First-principles data

Q: What does PBE+D3(BJ) give for a (111) thin film of strontium fluoride (about 10 Å thick, with chlorine in place of the outermost fluorine)?
A: The IP is 8.6 eV.

Q: What does DFT (PBE) give for the (0001) surface of CrSi2 (P6422) (8.5 Å film) (remark: doubtful)?
A: The work function Φ is 4.2 eV.
In experiments on CrSi2 (P6222), the work function is 3.78 eV.

Q: What does DFT (PBE) give for CaCrO4 (I41/amd)?
A: The lattice parameter a is 7.334 Å and the c is 6.304 Å.
When CaCrO4 (I41/amd) is measured, a = 7.25, c = 6.34 Å (ZrSiO4 type).

Task: estimate the DFT (PBEsol) result for a neutral Ti interstitial in Ti8C5 (R-3m) (26-atom cell, C-rich).
Answer: energy of formation 6.3 eV

Q: What does DFT (PBEsol) give for neutral O in an interstitial position (O_i) in SnSi3C2Ge2 (R3m) (pure-element reservoirs, 32-atom supercell)?
A: The energy of formation is -3.1 eV.

Task: estimate the HSE06@PBE result for a free-standing 2D crystal of In2GaAlSe6 (Cm) (1-layer slab).
Answer: IP 5.9 eV

Task: estimate the PBEsol+D3(BJ) result for the (0001) surface of Au2Ag (P-3m1) (14.1 Å thin film).
Answer: density of states within about 0.2 eV of the Fermi energy 0.276 states/eV per atom

Task: estimate the DFT (PBE) result for the (111) surface of vacancy-ordered double perovskite cesium tellurium chloride (18.1 Å thin film).
Answer: CBM depth below vacuum 3.6 eV